According to r²SCAN + T-matrix and Boltzmann transport, interstitial H in ZnInGaO4 (space group R3m) (modeled as ordered, 1 x 10^20 defects per cm^3 of charge +1, ignoring phonon scattering by free carriers, mean over all directions) (remark: this method missed its lab check on dopants that give free carriers; the defect's scattering is probably a little low; the real, disordered material conducts heat much less well; rough, as an atom is too loosely held to be harmonic) has a phonon thermal conductivity at room temperature including only the defect's force-constant perturbation and not its mass of 18.9 W m⁻¹ K⁻¹.

According to LAK on r²SCAN geometries, an In atom (bonded to 6 O; 2.09 Å from the defect) at an O vacancy holding one H (charge +1; as H on metal; the missing O was bonded to 3 In; nearest metals In at 2.1 Å, In at 2.1 Å, In at 2.1 Å, Ga at 3.5 Å and In at 3.8 Å) in amorphous In-Ga-Zn-O (In:Ga:Zn = 3:1:1) (remark: such values missed their lab check, which had only other elements; a learned potential made the glass) has a QCC C_Q for In-115 of 157 MHz.

At the harmonic transition-state theory on RPBE//rev-vdW-DF2 level, the HfSi(210) surface reaction SiBrCl* → SiCl* + Br* (Si-terminated slab, cell edges b < c < a) shows a log10 of the forward rate constant in s⁻¹ at 200 °C of 11.7, a log10 of the forward rate constant in s⁻¹ at 300 °C of 11.9, a log10 of the forward rate constant in s⁻¹ at 400 °C of 12.0 and a log10 of the reverse rate constant in s⁻¹ at 300 °C, per site at unit coverages of 8.8.

According to r²SCAN+rVV10, the ligand transfer F* + BCl3 → Cl* + BFCl2, which hands Cl to a top Sn atom (originally bonded to 5 O and 1 F) on fluorinated rutile SnO2(110) surface with F coverage of 9.3 nm⁻² (1.29 nm² surface cell) (remark: its electronic state is in doubt; sensitive to the slab's thickness) has a net Bader charge on the reacting Sn atom at the saddle point of 2.61 e, a net Bader charge on the reacting F atom at the saddle point of -0.82 e, a net Bader charge on the reacting B atom at the saddle point of 2.18 e and a net Bader charge on the reacting Cl atom at the saddle point of -0.66 e.

At the PBEsol ΔSCF on r²SCAN+rVV10 geometries level, an O atom (bonded to H and O, and to Rh of the surface) of intact adsorbed H2O2 on bare Rh(111) slab (adsorbate coverage of 1.01 per nm²) (remark: at best metastable, as a reacted form is lower) shows an EB(O 1s) (EF = 0, calibrated to one experimental line) of 533.04 eV.

According to HSE06 ΔSCF, a Si atom (bonded to 4 O at 1.60 to 1.63 Å; 1.1 Å into the amorphous SiO2 from the interface) in a stack of SiO2/Si(001) stack (structure 3) (remark: atoms' shifts narrowly missed their lab check; one small model of the interface; the frozen core made Si's shifts 12% too large in test molecules; includes this model's interface dipole) has a core-level shift (CLS) of Si 2p from its mean binding energy at interior sites of the silicon layer of 3.57 eV.

At the HSE06 (relaxed in HSE06) level, an H-occupied O vacancy in amorphous In-Zn oxide with In:Zn = 1:5 (remark: a learned potential made the glass; not checked against measurements; leaves out levels buried in the valence band; some of its traps are shallow in r2SCAN, and may ionise in a larger cell) shows a site-to-site spread (SD) of the occupied defect Kohn-Sham eigenvalue, charge state -1 of 0.28 eV.

At the r²SCAN+rVV10 level, the etch step (*Ge)2(*GeH)GeH + HBr(g) → (*Ge)2(*GeH)GeBr + H2(g) (HBr replacing H) on Ge(100)-(2×1), with one H on each dimer atom (1.28 nm² cell) shows a Ge-Br distance at the transition state (a bond that the reaction forms) of 3.07 Å, a H-H distance at the transition state (a bond that the reaction forms) of 0.82 Å, a scissile Br–H bond length in the transition structure of 2.11 Å, a scissile Ge–H bond length in the transition structure of 1.96 Å and a ν_imag(TS) (lower bound) of 580 cm^-1.

At the RPBE//rev-vdW-DF2 level, Ti3O5 (space group C2/m) (remark: not checked against measurements) shows a ΔfH at T = 298 K, harmonic, referenced to Ti(s) + O2(g) at p(O2) = 1 bar of -2.751 eV/atom.

At the PBEsol ΔSCF on r²SCAN+rVV10 geometries level, a Hf atom (in C2H7HfO3; bonded to 3 O, and to 2 O of the surface) of the adsorbed product of the step O-Hf(OMe)3* + H2O → O-Hf(OH)(OMe)2* + MeOH (earlier: Hf(OMe)4 monomer binds at O-H and loses OMe as MeOH) on α-cristobalite SiO2(101) with 4.9 single silanols per nm² (coverage 0.61 per nm²) (remark: not checked against measurements; the product may have lower forms; less sure for a transition metal in a compound) shows a core-level Hf 4f7/2 binding-energy shift (relative to Hf bonded to 4 O in gaseous Hf(OMe)4) of 0.84 eV.

According to PBEsol, tetragonal (P42/nmc) HfO2:Ca with Ca at a cation-site fraction of 6.25% and compensating V_O at an O-site fraction of 3.12% (polar-phase (111) in-plane lattice, ε∥ = -2%, this phase in its lowest-energy epitaxial orientation, single quasirandom Hf30Ca2O62 supercell) (remark: the same calculation in r2SCAN+rVV10 missed its lab check; the tetragonal cell is distorted, and is tetragonal only on average) has a mean static dielectric constant at fixed strain of 23.5, an out-of-plane static dielectric constant (constant strain, fourfold axis ~55° from the surface normal) of 25.7, a minimum principal value of the static relative permittivity tensor at fixed strain of 21.4, an intermediate principal value of the clamped static dielectric tensor of 23.0 and a highest principal static k value at fixed strain of 26.0.

According to r2SCAN, RuSi (space group Pm-3m) has an enthalpy of formation of -0.64 eV/atom. In experiments on RuSi (phase not stated), the formation enthalpy is -15.9 kcal/mol, or -0.345 eV/atom (298 K).

According to r²SCAN + a Boltzmann size-effect model, LuSi (space group Cmcm) (monocrystalline with (101) top facet, current flow along [10-1], zero surface specularity) (remark: not checked against measurements; its bulk resistivity comes from a calculation that missed its lab check) has a thin-film resistivity at 295 K and 5 nm thickness of 67.1 μΩ·cm, a thin-film resistivity at 295 K and 10 nm thickness of 50.6 μΩ·cm and a thin-film resistivity at 295 K and 20 nm thickness of 41.6 μΩ·cm.

According to rev-vdW-DF2, a 0°-aligned MoS2 bilayer undergoing interlayer slip from AbA-BcB to AbA-CaC stacking (εxx = εyy = +2%, atomic planes listed from the bottom, A/B/C for anions and a/b/c for cations) (remark: not checked against measurements; sensitive to the choice of valence shells) has a line energy of a shear domain wall in the Frenkel-Kontorova model of 0.926 eV/nm, a tensile domain-wall energy per unit length in the FK model of 1.502 eV/nm and a tensile soliton width (Frenkel-Kontorova model) of 5.76 nm.

At the ωB97M-V//ωB97X-D3(BJ) level, the reaction SiH3N(CH3)2(g) + Si2H6(g) → CH3N(CH3)SiH2SiH3(g) + SiH4(g) (remark: not checked against measurements) shows an enthalpic barrier at 298 K from infinitely separated reactants along the singlet reaction path of 221.2 kJ mol⁻¹.

According to r2SCAN, a Ga atom (bonded to 6 O; to 5 O without the defect; 3.55 Å from the defect) at an O vacancy (charge +2; the missing O was bonded to 1 In and 2 Ga; nearest metals In at 1.9 Å, Ga at 2.0 Å, Ga at 2.1 Å, In at 3.3 Å and In at 3.4 Å) in amorphous indium gallium oxide with an atomic In:Ga ratio of 1:2 (remark: such values missed their lab check; a learned potential made the glass; includes a lasting rearrangement of the glass) has a ⁷¹Ga C_Q of -7.8 MHz and a quadrupole asymmetry parameter η of 0.62.